First-principles data

* tin at the Σ7 (321)[-111] symmetric tilt grain boundary in fcc rhodium, one solute per 0.81 nm² of boundary area: PBEsol (remark: the same calculation in r2SCAN missed its lab check) segregation energy from a substitutional site in bulk Rh (negative if bound) (most stable site) -0.36 eV